Simulation summary

1. cristobalite-like GeSe2 [I-42d], interstitial W: HSE distance from the W atom to its nearest neighbour, Se (charge +3) 2.56 Å, distance from the W atom to its nearest neighbour, Se (charge +2) 2.57 Å, distance from the W atom to its nearest neighbour, Se (charge +1) 2.48 Å, distance from the W atom to its nearest neighbour, Se (charge 0) 2.48 Å, distance from the W atom to its nearest neighbour, Se (charge -1) 2.29 Å, distance from the W atom to its nearest neighbour, Se (charge -2) 2.22 Å